First-principles data

Formula; System; Functional; Remark; Result
GaAlAs2 (P-4m2) with O on 6.25% of the As sites (1.4×10²¹ cm⁻³); ordered alloy, periodic array of neutral dopants, at the undoped r2SCAN lattice, site symmetry mm2, no spin-orbit coupling; HSE06 on r2SCAN geometries; "not checked against measurements; another form is close in energy, and other methods may prefer it"; "magnetic moment per dopant atom 1 Bohr magnetons; local magnetic moment of O 0.04 Bohr magnetons; magnetic moment on the nearest neighbors of O 0.25 Bohr magnetons"
silicon (space group Fd-3m) with a substitutional manganese concentration of 1.5×10²¹ atoms/cm³ (3.12 at.%); neutral dopants in a periodic supercell, undoped r2SCAN lattice parameters, without SOC; r2SCAN; "not checked against measurements; its carriers are neither clearly free nor bound"; "magnetic moment per dopant atom 3 Bohr magnetons; local magnetic moment of Mn 3.50 Bohr magnetons; magnetic moment on the nearest neighbors of Mn -0.33 Bohr magnetons"
cubic BN (F-43m) with Zn on 1.56% of the B sites (1.3×10²¹ cm⁻³); periodic array of neutral dopants, at the undoped r2SCAN lattice, no spin-orbit coupling; r2SCAN; "not checked against measurements; its carriers are neither clearly free nor bound"; "magnetic moment per dopant atom 0.98 Bohr magnetons; local magnetic moment of Zn 0.12 Bohr magnetons; magnetic moment on the nearest neighbors of Zn 0.37 Bohr magnetons"
2H-phase WSe2 (P63/mmc) with 6.25% substitution of Cl for Se (dopant density 2.0×10²¹ cm⁻³); bulk layered material, ordered neutral dopants, lattice constants fixed at pristine r2SCAN+rVV10 values, SOC neglected; TASK on r2SCAN+rVV10 geometries; not checked against measurements; "magnetic moment per dopant atom 0.51 Bohr magnetons; local magnetic moment of Cl 0.02 Bohr magnetons; magnetic moment on the nearest neighbors of Cl 0.54 Bohr magnetons"
Mn-doped InGaZnO4 (R3m, 11.1% of Ga sites substituted, 1.4×10²¹ cm⁻³); crystal with separate Ga and Zn layers, neutral dopants in a periodic supercell, undoped r2SCAN lattice parameters, without SOC; TASK on r2SCAN geometries; not checked against measurements; "magnetic moment per dopant atom 4 Bohr magnetons; local magnetic moment of Mn 3.84 Bohr magnetons; magnetic moment on the nearest neighbors of Mn -0.08 Bohr magnetons"
HfS2 (P-3m1) with 4.17% of the Hf sites occupied by V (6.2×10²⁰ cm⁻³); bulk layered material, ordered neutral dopants, lattice constants fixed at pristine r2SCAN+rVV10 values, SOC neglected; r2SCAN on r2SCAN+rVV10 geometries; not checked against measurements; "magnetic moment per dopant atom 1 Bohr magnetons; local magnetic moment of V 1.18 Bohr magnetons; magnetic moment on the nearest neighbors of V -0.14 Bohr magnetons"
Fd-3m Si_(1−x)Zn_x with x = 0.781% (3.9×10²⁰ substitutional Zn atoms per cm³); neutral dopants in a periodic supercell, undoped r2SCAN lattice parameters, without SOC; LAK on r2SCAN geometries; "not checked against measurements; its carriers are neither clearly free nor bound"; "magnetic moment per dopant atom 0.77 Bohr magnetons; local magnetic moment of Zn 0.07 Bohr magnetons; magnetic moment on the nearest neighbors of Zn 0.13 Bohr magnetons"
In2O3 (Ia-3) doped on In sites at an atomic ratio Ce/(Ce + In) = 6.25% (1.9×10²¹ cm⁻³); periodically repeated neutral dopants, site with 6 O neighbors and point symmetry 2, r2SCAN lattice constants of the pristine host, no SOC; HSE06 on r2SCAN geometries; "not checked against measurements; another form is close in energy, and other methods may prefer it; dopant states pin the Fermi level, so the carrier count is an estimate"; "magnetic moment per dopant atom 1 Bohr magnetons; local magnetic moment of Ce 0.93 Bohr magnetons; magnetic moment on the nearest neighbors of Ce -0.02 Bohr magnetons"
γ-InSe:Zn (R3m) with 6.25% of In replaced by Zn (1.1 × 10^21 cm^-3); bulk layered host, neutral dopants in periodic supercell geometry at the site neighboring 3 Se and 1 In (bottom half of the layer in z), lattice held at undoped r2SCAN+rVV10 values, site sym. 3m, w/o SOC; LAK on r2SCAN+rVV10 geometries; "not checked against measurements; another form is close in energy, and other methods may prefer it"; "magnetic moment per dopant atom 0.67 Bohr magnetons; local magnetic moment of Zn 0.02 Bohr magnetons; magnetic moment on the nearest neighbors of Zn 0.22 Bohr magnetons"
α-phase Ga2O3 (space group R-3c) with 6.25% of the Ga atoms replaced by Ti (2.6×10²¹ cm⁻³); neutral-dopant supercell, cell held at the pristine r2SCAN lattice, point symmetry 1 at the site, spin-orbit coupling omitted; HSE06 on r2SCAN geometries; "not checked against measurements; another form is close in energy, and other methods may prefer it"; "magnetic moment per dopant atom 1 Bohr magnetons; local magnetic moment of Ti 0.89 Bohr magnetons; magnetic moment on the nearest neighbors of Ti -0.01 Bohr magnetons"
HfS2 (P-3m1) with 2.08% of the Hf sites occupied by Re (3.1×10²⁰ cm⁻³); bulk layered material, ordered neutral dopants, lattice constants fixed at pristine r2SCAN+rVV10 values, SOC neglected; LAK on r2SCAN+rVV10 geometries; not checked against measurements; "magnetic moment per dopant atom 3 Bohr magnetons; local magnetic moment of Re 2.32 Bohr magnetons; magnetic moment on the nearest neighbors of Re 0.17 Bohr magnetons"
Ge_P-doped InAlP2 (P-4m2) at 6.25% site fraction, 1.4×10²¹ Ge/cm³; ordered alloy phase, periodic dopants in the neutral charge state, undoped r2SCAN lattice vectors, spin-orbit effects omitted; HSE06 on r2SCAN geometries; "not checked against measurements; unreliable, as the coarse k-mesh may polarize the carriers falsely; its carriers are neither clearly free nor bound"; "magnetic moment per dopant atom 1 Bohr magnetons; local magnetic moment of Ge 0.20 Bohr magnetons; magnetic moment on the nearest neighbors of Ge 0.13 Bohr magnetons"
Hf-substituted GaAs (F-43m, Ga-site dopant fraction 6.25%, dopant concentration 1.4×10²¹ cm⁻³); neutral dopants in a periodic supercell, undoped r2SCAN lattice parameters, without SOC; HSE06 on r2SCAN geometries; not checked against measurements; "magnetic moment per dopant atom 1 Bohr magnetons; local magnetic moment of Hf 0.43 Bohr magnetons; magnetic moment on the nearest neighbors of Hf -0.04 Bohr magnetons"
Zn2SnO4 (P4122) with Mo on 12.5% of the Zn sites (3.1×10²¹ cm⁻³); periodic array of neutral dopants, site beside 6 O, at the undoped r2SCAN lattice, no spin-orbit coupling; r2SCAN; not checked against measurements; "magnetic moment per dopant atom 2.99 Bohr magnetons; local magnetic moment of Mo 2.49 Bohr magnetons; magnetic moment on the nearest neighbors of Mo 0.15 Bohr magnetons"
β-Ga2O3 (C2/m) with Pb on 1.67% of the Ga sites (6.3×10²⁰ cm⁻³); periodic array of neutral dopants, site beside 6 O, at the undoped r2SCAN lattice, site symmetry m, no spin-orbit coupling; LAK on r2SCAN geometries; "not checked against measurements; another form is close in energy, and other methods may prefer it"; "magnetic moment per dopant atom 1 Bohr magnetons; local magnetic moment of Pb 0.36 Bohr magnetons; magnetic moment on the nearest neighbors of Pb 0.60 Bohr magnetons"
GaAlAs2:O (P-4m2, [O] = 3.4×10²⁰ cm⁻³, 1.56% of As sites); ordered alloy, periodic array of neutral dopants, at the undoped r2SCAN lattice, site symmetry mm2, no spin-orbit coupling; r2SCAN; "not checked against measurements; another form is close in energy, and other methods may prefer it"; "magnetic moment per dopant atom 0.97 Bohr magnetons; local magnetic moment of O 0.05 Bohr magnetons; magnetic moment on the nearest neighbors of O 0.25 Bohr magnetons"
Hf-doped 2H-MoTe2 (P63/mmc) with 4.17% of Mo sites substituted (5.4×10²⁰ cm⁻³); bulk layered material, dopants in the neutral charge state, periodically repeated, pristine-host r2SCAN+rVV10 cell, C2v (mm2) point symmetry at the dopant site, without SOC; LAK on r2SCAN+rVV10 geometries; "not checked against measurements; another form is close in energy, and other methods may prefer it"; "magnetic moment per dopant atom 2 Bohr magnetons; local magnetic moment of Hf 0.08 Bohr magnetons; magnetic moment on the nearest neighbors of Hf -0.10 Bohr magnetons"
AlAs (F-43m) with O replacing 1.56% of the As atoms (3.4×10²⁰ cm⁻³); non-SOC calculation, ordered array of charge-neutral dopants, undoped r2SCAN cell parameters, dopant point group 3m; r2SCAN; not checked against measurements; "magnetic moment per dopant atom 1 Bohr magnetons; local magnetic moment of O 0.05 Bohr magnetons; magnetic moment on the nearest neighbors of O 0.17 Bohr magnetons"
Pmc21 MgZnO2 doped with 2.6×10^21 cm^-3 Mo on Mg sites (12.5% substitution); ordered alloy, periodic array of neutral dopants, at the undoped r2SCAN lattice, site symmetry 1, no spin-orbit coupling; TASK on r2SCAN geometries; "not checked against measurements; the host is distorted throughout the cell; another form is close in energy, and other methods may prefer it"; "magnetic moment per dopant atom 2 Bohr magnetons; local magnetic moment of Mo 1.79 Bohr magnetons; magnetic moment on the nearest neighbors of Mo 0.07 Bohr magnetons"
germanium (space group Fd-3m) with a substitutional vanadium concentration of 1.4×10²¹ atoms/cm³ (3.12 at.%); periodic charge-neutral doping, pristine r2SCAN lattice constants, SOC not included, using the L-valley conduction band edge; TASK on r2SCAN geometries; not checked against measurements; "magnetic moment per dopant atom 2.35 Bohr magnetons; local magnetic moment of V 2.41 Bohr magnetons; magnetic moment on the nearest neighbors of V -0.23 Bohr magnetons"